Calculated properties

DD-r2SCANH with spin-orbit coupling gives Al3 Ge1 Mg1 N5 (Pmn2<sub>1</sub>) a DD-r2SCANH minimum direct gap minus fundamental gap of 0.00 eV.
DD-r2SCANH with spin-orbit coupling gives delafossite LaCuO<sub>2</sub> a DD-r2SCANH minimum direct gap minus fundamental gap of 0.03 eV.
DD-r2SCANH with spin-orbit coupling gives Ba1 Cl6 Zr1 (R-3) a DD-r2SCANH minimum direct gap minus fundamental gap of 0.13 eV.
DD-r2SCANH with spin-orbit coupling gives yttrium zirconate (Ama2) a DD-r2SCANH minimum direct gap minus fundamental gap of 0.06 eV.
DD-r2SCANH with spin-orbit coupling predicts that F12 Mg1 Sb2 Ti1 (P3) has a DD-r2SCANH minimum direct gap minus fundamental gap of 0.03 eV.
DD-r2SCANH with spin-orbit coupling predicts that ordered Sn<sub>0.5</sub>Ge<sub>0.5</sub>O<sub>2</sub> (Cmmm) has a DD-r2SCANH minimum direct gap minus fundamental gap of 0.00 eV.
DD-r2SCANH with spin-orbit coupling predicts that BiAl2S4 (P4/nnc) has a DD-r2SCANH minimum direct gap minus fundamental gap of 0.09 eV.
DD-r2SCANH with spin-orbit coupling predicts that YAl(BO3)2 (R-3) has a DD-r2SCANH minimum direct gap minus fundamental gap of 0.11 eV.
DD-r2SCANH with spin-orbit coupling gives Cu2 I4 Zn1 (I-42m) a DD-r2SCANH minimum direct gap minus fundamental gap of 0.00 eV.
DD-r2SCANH with spin-orbit coupling predicts that rock-salt MgSe (Fm-3m) has a DD-r2SCANH minimum direct gap minus fundamental gap of 0.98 eV.
DD-r2SCANH with spin-orbit coupling gives Ga2 O5 Zn2 (Cm) a DD-r2SCANH minimum direct gap minus fundamental gap of 0.00 eV.
DD-r2SCANH with spin-orbit coupling predicts that Cd2 In1 Sb1 Te2 (Pmn2<sub>1</sub>) has a DD-r2SCANH minimum direct gap minus fundamental gap of 0.00 eV.
DD-r2SCANH with spin-orbit coupling gives Ba3 Hf2 O7 (I4/mmm) a DD-r2SCANH minimum direct gap minus fundamental gap of 0.05 eV.
DD-r2SCANH with spin-orbit coupling predicts that Mg1 O8 Sb2 Zr1 (Immm) has a DD-r2SCANH minimum direct gap minus fundamental gap of 0.00 eV.
DD-r2SCANH with spin-orbit coupling predicts that B2 K1 Nb1 O6 (R-3) has a DD-r2SCANH minimum direct gap minus fundamental gap of 0.00 eV.
DD-r2SCANH with spin-orbit coupling gives K2NaSbSeS3 (P21) a DD-r2SCANH minimum direct gap minus fundamental gap of 0.00 eV.